LDA gives polar o-ZrO₂ with 6.25% of the cations replaced by Si (stress-free, one Zr₃₀Si₂O₆₄ SQS, monodomain, 1 = long axis, 3 = polarization direction with fluorite as the nonpolar reference) (remark: not checked against measurements) an elastic constant C11 of 332 GPa, an elastic constant C22 of 370 GPa, an elastic constant C33 of 379 GPa, an elastic constant C23 of 133 GPa, an elastic constant C13 of 117 GPa and an elastic constant C12 of 132 GPa. PBEsol gives wurtzite GaN co-doped with Li (12.5% of cation sites) and P (12.5% of cation sites) (fully relaxed, single Ga₃₆Li₆P₆N₄₈ SQS, single domain) (remark: not checked against measurements) an elastic constant C11 of 270 GPa, an elastic constant C12 of 100 GPa, an elastic constant C13 of 77 GPa, an elastic constant C33 of 285 GPa and an elastic constant C44 of 76 GPa. HSE06 gives wurtzite AlN co-doped with Ca (16.7% of cation sites) and Zr (16.7% of cation sites) (fully relaxed, single Al₃₂Ca₈Zr₈N₄₈ SQS, single domain) (remark: not checked against measurements) an elastic constant C11 of 268 GPa, an elastic constant C12 of 130 GPa, an elastic constant C13 of 113 GPa, an elastic constant C33 of 216 GPa and an elastic constant C44 of 82 GPa. LDA gives wurtzite GaN with Sc on 41.7% of the cation sites, with the dopants filling adjacent basal planes in turn (stress-free, Ga28Sc20N48 cell, single domain) (remark: not checked against measurements) an elastic constant C11 of 282 GPa, an elastic constant C12 of 128 GPa, an elastic constant C13 of 125 GPa, an elastic constant C33 of 266 GPa and an elastic constant C44 of 58 GPa. HSE06 predicts that Pca2₁ Hf₀.₅Zr₀.₅O₂ with 18.8% Eu on cation sites, compensated by vacancies on 4.69% of O sites (stress-free, one Hf₁₃Zr₁₃Eu₆O₆₁ SQS, monodomain, 1 = long axis, 3 = polarization direction with fluorite as the nonpolar reference) (remark: not checked against measurements; the polar phase is strongly distorted; a more distorted form of the stress-free polar phase is lower) has an elastic constant C11 of 307 GPa, an elastic constant C22 of 365 GPa, an elastic constant C33 of 362 GPa, an elastic constant C23 of 128 GPa, an elastic constant C13 of 101 GPa and an elastic constant C12 of 124 GPa. r2SCAN+rVV10 gives wurtzite Al₀.₈₃Sc₀.₁₇N doped with 8.33% Gd on the cation sites (fully relaxed, single Al₃₆Sc₈Gd₄N₄₈ SQS, single domain) (remark: not checked against measurements) an elastic constant C11 of 306 GPa, an elastic constant C12 of 148 GPa, an elastic constant C13 of 124 GPa, an elastic constant C33 of 254 GPa and an elastic constant C44 of 96 GPa. r2SCAN gives hexagonal wurtzite Al₀.₇₅Sc₀.₂₅N with a cation-site Mg fraction of 4.17% and an anion-site O fraction of 4.17% (fully relaxed, single Al₃₄Sc₁₂Mg₂N₄₆O₂ SQS, single domain) (remark: not checked against measurements) an elastic constant C11 of 320 GPa, an elastic constant C12 of 143 GPa, an elastic constant C13 of 126 GPa, an elastic constant C33 of 238 GPa and an elastic constant C44 of 103 GPa. r2SCAN gives In- and Ta-codoped o-HfO₂ (Pca2₁), In at 3.12% and Ta at 3.12% of the cation sublattice (stress-free, one Hf₃₀InTaO₆₄ SQS, monodomain, 1 = long axis, 3 = polarization direction with fluorite as the nonpolar reference) (remark: not checked against measurements) an elastic constant C11 of 374 GPa, an elastic constant C22 of 413 GPa, an elastic constant C33 of 405 GPa, an elastic constant C23 of 133 GPa, an elastic constant C13 of 107 GPa and an elastic constant C12 of 143 GPa. r2SCAN+rVV10 gives polar orthorhombic (Pca21) HfO₂ with Y on 12.5% of the cation sites and F on 6.25% of the anion sites (stress-free, one Hf₂₈Y₄O₆₀F₄ SQS, monodomain, 1 = long axis, 3 = polarization direction with fluorite as the nonpolar reference) (remark: not checked against measurements) an elastic constant C11 of 391 GPa, an elastic constant C22 of 388 GPa, an elastic constant C33 of 383 GPa, an elastic constant C23 of 133 GPa, an elastic constant C13 of 122 GPa and an elastic constant C12 of 154 GPa. r2SCAN+rVV10 predicts that wurtzite AlN doped with 16.7% Lu on the cation sites ((0001) film, ε_xx = ε_yy = +1%, single SQS cell (Al₄₀Lu₈N₄₈), single ferroelectric domain) (remark: not checked against measurements) has an elastic constant C11 of 322 GPa, an elastic constant C12 of 132 GPa, an elastic constant C13 of 119 GPa, an elastic constant C33 of 269 GPa and an elastic constant C44 of 109 GPa. r2SCAN predicts that wurtzite AlN with Sc on 33.3% of the cation sites ((0001) film at -1% biaxial strain, one quasi-random Al32Sc16N48 cell, single domain) (remark: not checked against measurements) has an elastic constant C11 of 322 GPa, an elastic constant C12 of 154 GPa, an elastic constant C13 of 134 GPa, an elastic constant C33 of 240 GPa and an elastic constant C44 of 95 GPa. PBEsol predicts that polar orthorhombic (Pca2_1) HfO₂, Zr on 25% of cation sites, dopants filling adjacent cation planes in turn, planes normal to the polar phase's c axis (fully relaxed Hf₂₄Zr₈O₆₄ supercell, single-domain, x_1 along the long axis and x_3 along P, with P referenced to fluorite) (remark: not checked against measurements) has an elastic constant C11 of 388 GPa, an elastic constant C22 of 395 GPa, an elastic constant C33 of 384 GPa, an elastic constant C23 of 130 GPa, an elastic constant C13 of 118 GPa and an elastic constant C12 of 153 GPa. PBEsol predicts that polar orthorhombic (Pca21) Hf0.5Zr0.5O2 with uncompensated vacancies on 3.12% of the O sites ((111) film at 0% biaxial strain, one quasi-random Hf16Zr16O62 cell, single domain, axis 1 the long one and 3 along the polarization as counted from fluorite) (remark: not checked against measurements) has an elastic constant C11 of 373 GPa, an elastic constant C22 of 370 GPa, an elastic constant C33 of 338 GPa, an elastic constant C23 of 121 GPa, an elastic constant C13 of 114 GPa and an elastic constant C12 of 151 GPa. r2SCAN+rVV10 predicts that polar orthorhombic (Pca21) ZrO2 with Ba on 3.12% of the cation sites and compensating vacancies on 1.56% of the O sites ((001) film at +3% biaxial strain, one quasi-random Zr31BaO63 cell, single domain, axis 1 the long one and 3 along the polarization as counted from fluorite) (remark: not checked against measurements) has an elastic constant C11 of 129 GPa, an elastic constant C22 of 300 GPa, an elastic constant C33 of 306 GPa, an elastic constant C23 of 88 GPa, an elastic constant C13 of 34 GPa and an elastic constant C12 of 11 GPa. LDA gives polar orthorhombic (Pca21) ZrO2 with Y on 3.12% of the cation sites and Nb on 3.12% of the cation sites (stress-free, one quasi-random Zr30YNbO64 cell, single domain, axis 1 the long one and 3 along the polarization as counted from fluorite) (remark: not checked against measurements) an elastic constant C11 of 395 GPa, an elastic constant C22 of 389 GPa, an elastic constant C33 of 367 GPa, an elastic constant C23 of 132 GPa, an elastic constant C13 of 126 GPa and an elastic constant C12 of 163 GPa. r2SCAN+rVV10 gives Pca2₁ Hf₀.₅Zr₀.₅O₂ with 12.5% In on cation sites, compensated by vacancies on 3.12% of O sites (stress-free, one Hf₁₄Zr₁₄In₄O₆₂ SQS, monodomain, 1 = long axis, 3 = polarization direction with fluorite as the nonpolar reference) (remark: not checked against measurements) an elastic constant C11 of 319 GPa, an elastic constant C22 of 386 GPa, an elastic constant C33 of 392 GPa, an elastic constant C23 of 137 GPa, an elastic constant C13 of 106 GPa and an elastic constant C12 of 141 GPa. r2SCAN+rVV10 gives wurtzite Al0.75Sc0.25N with Zn on 8.33% of the cation sites and Ti on 8.33% of the cation sites (stress-free, one quasi-random Al28Sc12Ti4Zn4N48 cell, single domain) (remark: not checked against measurements) an elastic constant C11 of 307 GPa, an elastic constant C12 of 149 GPa, an elastic constant C13 of 133 GPa, an elastic constant C33 of 219 GPa and an elastic constant C44 of 96 GPa. LDA gives wurtzite AlN doped with 25% Sc on the cation sites ((0001) film, ε_xx = ε_yy = +3%, single SQS cell (Al₃₆Sc₁₂N₄₈), single ferroelectric domain) (remark: not checked against measurements) an elastic constant C11 of 300 GPa, an elastic constant C12 of 136 GPa, an elastic constant C13 of 134 GPa, an elastic constant C33 of 148 GPa and an elastic constant C44 of 125 GPa. PBEsol gives hexagonal wurtzite Al₀.₆₇Sc₀.₃₃N with a cation-site Zn fraction of 4.17% and an anion-site O fraction of 4.17% (fully relaxed, single Al₃₀Sc₁₆Zn₂N₄₆O₂ SQS, single domain) (remark: not checked against measurements) an elastic constant C11 of 290 GPa, an elastic constant C12 of 152 GPa, an elastic constant C13 of 130 GPa, an elastic constant C33 of 168 GPa and an elastic constant C44 of 96 GPa. r2SCAN predicts that wurtzite AlN with Zn on 8.33% of the cation sites and Si on 8.33% of the cation sites ((0001) film at -2% biaxial strain, one quasi-random Al40Zn4Si4N48 cell, single domain) (remark: not checked against measurements) has an elastic constant C11 of 433 GPa, an elastic constant C12 of 167 GPa, an elastic constant C13 of 109 GPa, an elastic constant C33 of 434 GPa and an elastic constant C44 of 109 GPa. r2SCAN predicts that polar orthorhombic (Pca21) ZrO2 with Sr on 3.12% of the cation sites and compensating vacancies on 1.56% of the O sites (stress-free, one quasi-random Zr31SrO63 cell, single domain, axis 1 the long one and 3 along the polarization as counted from fluorite) (remark: not checked against measurements) has an elastic constant C11 of 338 GPa, an elastic constant C22 of 363 GPa, an elastic constant C33 of 363 GPa, an elastic constant C23 of 120 GPa, an elastic constant C13 of 102 GPa and an elastic constant C12 of 130 GPa. r2SCAN+rVV10 gives La-doped wurtzite AlN with La on 25% of cation sites, confined to alternate (0001) planes (variable-cell relaxation to zero stress, Al₃₆La₁₂N₄₈ supercell, single-domain state) (remark: not checked against measurements) an elastic constant C11 of 234 GPa, an elastic constant C12 of 112 GPa, an elastic constant C13 of 94 GPa, an elastic constant C33 of 275 GPa and an elastic constant C44 of 29 GPa. r2SCAN+rVV10 gives Pca2₁ HfO₂ with 3.12% Mg on cation sites, compensated by vacancies on 1.56% of O sites ((001) thin film under +2% epitaxial strain, equal biaxial, one Hf₃₁MgO₆₃ SQS supercell, single-domain, Cartesian 1 along the longest lattice vector of the polar cell, 3 along +P with fluorite as the zero of polarization) (remark: not checked against measurements) an elastic constant C11 of 266 GPa, an elastic constant C22 of 374 GPa, an elastic constant C33 of 366 GPa, an elastic constant C23 of 109 GPa, an elastic constant C13 of 73 GPa and an elastic constant C12 of 79 GPa. PBEsol gives wurtzite AlN with Mg on 8.33% of the cation sites and Zr on 8.33% of the cation sites ((0001) film at -2% biaxial strain, one quasi-random Al40Mg4Zr4N48 cell, single domain) (remark: not checked against measurements) an elastic constant C11 of 355 GPa, an elastic constant C12 of 160 GPa, an elastic constant C13 of 119 GPa, an elastic constant C33 of 330 GPa and an elastic constant C44 of 87 GPa.